Calculated properties

formula	symmetry	theory	remark	orientationally averaged effective hole mass (harmonic average) [m_0]
triclinic CaO5Ti2	P-1	PBEsol	doubtful	4.460